First-principles data

- amorphous In-Ga-Zn oxide (In:Ga:Zn = 2:3:1), Ga atom (bonded to 4 O; 3.71 Å from the defect) at interstitial H (charge +1; as a hydroxyl; nearest metals Ga at 2.6 Å, In at 2.6 Å, Ga at 2.7 Å, In at 2.8 Å and In at 3.0 Å): r2SCAN (remark: such values missed their lab check; a learned potential made the glass) nuclear quadrupole coupling constant C_Q of ⁷¹Ga 10.7 MHz, quadrupolar asymmetry parameter ηQ 0.69
- gaseous Ta(NEt)I3, name: (ethylimido)triiodotantalum: binary-encounter-Bethe (BEB) theory on Hartree-Fock orbitals with an ωB97M-V threshold (remark: not checked against measurements; Hartree-Fock's electronic state may differ from DFT's) total ionization cross section at an incident electron energy of 70 eV 26.0 Å², total ionization cross section at an incident electron energy of 100 eV 24.4 Å², total ionization cross section at an incident electron energy of 200 eV 18.4 Å², total ionization cross section at an incident electron energy of 500 eV 10.4 Å², total ionization cross section at an incident electron energy of 1000 eV 6.21 Å²
- gas-phase dissociation SnCl2(py) → SnCl(py) + Cl, py: pyridine: PBE0-D3(BJ)//ωB97X-D3(BJ) (remark: not checked against measurements) bond dissociation energy (BDE) at 0 K 4.02 eV
- cyclo-C(CHC)CHCHCHCH adsorbed on Ir(111): RPBE//rev-vdW-DF2 (remark: the same calculation in rev-vdW-DF2 missed its lab check) formation energy (reference species: CH4(g), H2(g)) 8.78 eV
- amorphous InGaZnO4 with 6.9×10¹⁴ OH/cm², reaction O-H* + Hf(NMe2)4 → O-Hf(NMe2)3* + HNMe2 (Hf(NMe2)4 = tetrakis(dimethylamido)hafnium), surface cell area 1.16 nm²: r2SCAN+rVV10 (remark: not checked against measurements; one patch of a glass that a learned potential made; the slab has a lower form) reaction energy to the adsorbed products, relative to the separated reactants -2.91 eV, E(separated products) − E(separated reactants) -1.93 eV, ΔE_rxn (separated reactants → separated products, surface annealed) -2.05 eV, reaction energy for desorption of the gaseous product 0.98 eV
- gas-phase dissociation BH2(OMe) → BH(OMe) + H: r2SCAN-D4//ωB97X-D3(BJ) (remark: not checked against measurements) bond dissociation energy (BDE) at 0 K 4.22 eV
- sphalerite-type AlN with B occupying 8.33% of the cation sublattice, unstressed, disorder represented by a single Al44B4N48 quasirandom cell: LDA (remark: not checked against measurements) E − Ewz 33.0 meV per formula unit
- free-standing (101) slab of polar orthorhombic (Pca21) ZrO2 with 8 cation layers, polar axis ∥ c, 1 × (O → N at the P+ surface, O → F at the P− surface)/37 Å²: one-shot HSE06 on r2SCAN+rVV10 orbitals and geometries (remark: not checked against measurements; the k-mesh can miss a band edge) electron affinity χ of the positively poled surface, referenced to the bulk conduction band minimum 1.63 eV, E_vac − E_CBM(bulk) at the negative polar face 2.55 eV